Formula, Space group, System, Method, Remark, Result
orthorhombic GeAsSe, Pnna, interstitial Li atom, r2SCAN+rVV10, this charge state isn't settled, "distance from the Li atom to its nearest neighbour, Se (charge +1) 2.52 Å; distance from the Li atom to its nearest neighbour, Se (charge -1) 2.53 Å"
Ti in place of one Mo atom 2.3 Å below the Mo/Si-terminated tetragonal MoSi2(110) surface, -, -, RPBE on rescaled rev-vdW-DF2 geometries, the same calculation in rev-vdW-DF2 missed its lab check on pure metals, "substitution energy (Ti taken from solid Ti, Mo returned to solid Mo) 0.30 eV; segregation energy (from the like site 4.6 Å deep, negative if this site is favored) -0.07 eV"
the reaction Ir(CH2CHCH2)3* + O* → Ir(CH2CHCH2)2* + CH2CH(CH2)O* on Ir(100), -, -, optB88-vdW//rev-vdW-DF2, this method puts whole depositions too far uphill, reaction energy (each species adsorbed separately) -3.81 eV
gaseous MnCl(CO)2, -, name: dicarbonylchloromanganese, binary-encounter-Bethe (BEB) theory on G0W0 levels//ωB97X-D3(BJ), not checked against measurements, total electron-impact ionization cross section at 50 eV 12.1 Å²; total electron-impact ionization cross section at 70 eV 13.1 Å²; total electron-impact ionization cross section at 100 eV 13.2 Å²; total electron-impact ionization cross section at 200 eV 11.2 Å²; total electron-impact ionization cross section at 500 eV 6.99 Å²; total electron-impact ionization cross section at 1000 eV 4.36 Å²
cubic carbon (C), Fd-3m, "substitutional Pt dopant, total magnetization (μB): 2 for q = 0, 3 for q = -1, metastable minimum for q = 0", HISS, such values missed their lab check, emission width at 0 K (electron capture at charge 0) 0.20 eV; emission width at 0 K (hole capture at charge -1) 0.22 eV
"rearranged form of bare C54-TiSi2(001), after adsorbing 0.6 N per nm²", -, "reaction NH3(g) → N(surface) + 3/2 H2(g), 1.57 nm² cell", rev-vdW-DF2//r2SCAN+rVV10, "not checked against measurements; a rebuilt layer, which a real surface needn't reach", mean reaction energy (from zero up to this coverage) -0.64 eV
gaseous NiF, -, name: nickel monofluoride, G0W0@ωB97X-D3(BJ)//ωB97X-D3(BJ), not checked against measurements, "binding energy of occupied level 1 (counted from the highest, with levels of like energy grouped) 8.9 eV; binding energy of occupied level 2 (counted from the highest, with levels of like energy grouped) 9.4 eV; binding energy of occupied level 3 (counted from the highest, with levels of like energy grouped) 9.8 eV; binding energy of occupied level 4 (counted from the highest, with levels of like energy grouped) 10.3 eV; binding energy of occupied level 5 (counted from the highest, with levels of like energy grouped) 12.4 eV; binding energy of occupied level 6 (counted from the highest, with levels of like energy grouped) 12.5 eV"
short-circuited TiN(111)/HfO2(001)/TiN(111) capacitor with a polar Pca2_1 film and Ti-terminated electrodes, -, "8 cation planes thick, rock-salt TiN strained to fit the film, abrupt single-domain model, polarization counted from cubic fluorite, with 1/2 O added and 1/2 H added for each outermost cation at its top interface, polarized away from the top interface, at the interface that the polarization points away from", r2SCAN+rVV10, not checked against measurements, distance from the film's outermost cations to the electrode's first plane 2.85 Å; buckling of the electrode's first plane 0.25 Å; Bader charge of the nearer half of the electrode 10.33 e/nm²; mean Bader charge of the film's outermost H -0.57 e; mean Bader charge of the film's outermost O -1.37 e; greatest height of the film's H beyond its outermost cations 1.70 Å
rutile germania, P4_2/mnm, "Cu-for-Ge substitution, charge +1, spin 2, about C2v symmetry, nucleus: O with 1 Cu at 1.98 Å and 2 Ge at 1.98 to 2.04 Å, 1.98 Å from the atom with the most spin, mean of 2 alike", HSE06, -, net p spin on the atom (in its PAW sphere) 0.776 electrons
monoclinic IGZO (InGaZnO4), P2/m, "Ga-on-Zn antisite adjacent to a Li-for-Zn substitution, Ga and Zn ordered in rows, charge +1, spin 1/2, about C1 symmetry, nucleus: Ga with 5 O at 1.87 to 2.15 Å, part of the defect, 4.14 Å from the atom with the most spin", HSE06, the isotropic part lacks core polarization, principal ⁶⁹Ga hyperfine value (smallest in size) -2.14 MHz; principal ⁶⁹Ga hyperfine value (middle in size) -2.77 MHz; principal ⁶⁹Ga hyperfine value (largest in size) -2.87 MHz
inward diffusion of O at the Ti(0001) surface, -, "1.9 O atoms/nm², from its most stable site up to 2.15 Å deep to that 2.15 to 4.3 Å deep", rev-vdW-DF2 + harmonic transition-state theory, "this method missed its lab check; magnetic, but relaxed without spin; a lower route may have been missed", log10 of the rate constant in s⁻¹ (200 °C) -2.4; log10 of the rate constant in s⁻¹ (300 °C) 0.4; log10 of the rate constant in s⁻¹ (400 °C) 2.3
sphalerite-type cadmium telluride, -, "Sb-for-Cd substitution, total magnetization (μB): 0 for q = +1, 1 for q = 0", DD-r2SCAN, such values missed their lab check, vertical photoionization energy (electron release from charge 0) 1.17 eV; vertical emission energy if radiative (hole capture at charge 0) 0.63 eV